Compound & System & Method & Remark & Result \\
\hline
α-cristobalite SiO2(101) with a single-silanol density of 4.9 nm⁻² & band of the Si-O stretch of OH bonded to Si (mixed with the motion of the slab's own bonds; one mode per cell) at the reacting site before the step O-HfCl3* + H2S → O-HfCl2(SH)* + HCl (earlier: HfCl4 binds at O-H and loses Cl as HCl), simulation cell of 1.6 nm² & rev-vdW-DF2 & - & mean bond length ⟨r⟩ of the stretching bonds 1.633 Å \\
amorphous Si3N4 surface terminated with 4.3 NH2 and 4.3 NH groups per nm² & band of the antisymmetric N-H stretch of hydrogen-bonded NH2 bonded to Si (one mode per cell) at the reacting site before the step N-H* + SiMe3(NMe2) → N-SiMe3* + HNMe2, simulation cell of 1.2 nm² & r²SCAN+rVV10 & one small patch, and a learned potential made the glass & mean bond length ⟨r⟩ of the stretching bonds 1.007 Å; axial component of the bond's Cartesian interatomic force constant 43.2 eV/Å²; hydrogen-bonding distance r(H···N) 2.13 Å \\